DFT results

optB86b-vdW gives hexagonal Co$_6$ZnGaSn$_4$ [P6/mmm] a net moment of 0.3 μB per atom.